Task: estimate the PET-OMAD-S (machine-learned potential) result for MgSiP₂O₈ in C2/m, monoclinic.
Answer: bulk modulus 97 GPa